DFT results

crystal	space group	system	experimental value	theory	bulk modulus [GPa]
bismuth titanium oxide (BiTi$_{2}$O$_{6}$)	P$\bar{3}$1m, no. 162	-	-	DFT (r2SCAN)	162
gallium vanadium molybdenum oxide (Ga$_{7}$VMo$_{8}$O$_{32}$)	Fmm2, no. 42	-	-	r2SCAN+U	219
WTe$_{4}$Cl$_{6}$	C2/c, no. 15	-	-	r2SCAN+rVV10	16
Ta11VN12	R32	-	-	DFT (r2SCAN)	358
intermetallic SmZn$_{2}$Ga$_{2}$	I4/mmm, no. 139	-	-	DFT (r2SCAN)	87
anatase TiO2	I41/amd	-	bulk modulus 183 GPa (anatase)	r2SCAN+U+rVV10	200
intermetallic Mg$_{3}$Ag$_{4}$In	R$\bar{3}$m, no. 166	-	-	DFT (r2SCAN)	75
intermetallic Zr$_{7}$Co$_{3}$	P6$_{3}$mc, no. 186	-	-	DFT (r2SCAN)	116
intermetallic MgZr$_{6}$Pb	P$\bar{6}$m2, no. 187	-	-	DFT (r2SCAN)	92
RbCO$_{2}$F	P2$_{1}$/m, no. 11	-	-	DFT (r2SCAN)	13
titanium tantalum nitride (Ti$_{3}$Ta$_{3}$N)	Fd$\bar{3}$m, no. 227	-	-	DFT (r2SCAN)	171
copper nickel chromium oxide (Cu$_{7}$NiCr$_{8}$O$_{32}$)	P$\bar{1}$, no. 2	-	-	r2SCAN+U	85
terbium tin telluride (Tb$_{5}$SnTe$_{4}$)	I4/m, no. 87	-	-	r2SCAN+rVV10	67
TiGe$_{4}$O$_{10}$	P$\bar{1}$, no. 2	-	-	DFT (r2SCAN)	248
CdGeTeO$_{6}$	P312, no. 149	-	-	r2SCAN+rVV10	144
triclinic silver dimolybdate	-	-	-	DFT (r2SCAN)	61
intermetallic Hf$_{2}$Mn	Fd$\bar{3}$m, no. 227	no spin	-	DFT (r2SCAN)	149
sodium manganese tantalum oxide (Na$_{32}$Mn$_{7}$TaO$_{32}$)	P1, no. 1	-	-	r2SCAN+U	57
Heusler Co2FeSn	Fm-3m	-	-	DFT (r2SCAN)	182
Ti3AlC2	P63/mmc	-	bulk modulus 165 GPa (sound velocities)	DFT (LDA)	177
intermetallic SmCoGa$_{5}$	P4/mmm, no. 123	-	-	DFT (r2SCAN)	94
barium vanadium oxide (Ba$_{2}$VO$_{4}$)	P2$_{1}$/c, no. 14	-	-	r2SCAN+U+rVV10	70
Bi$_{4}$TeS$_{5}$	Cm, no. 8	-	-	r2SCAN+rVV10	31
rock-salt europium(II) telluride	Fm$\bar{3}$m, no. 225	-	bulk modulus 40 GPa (298 K)	r2SCAN+rVV10	38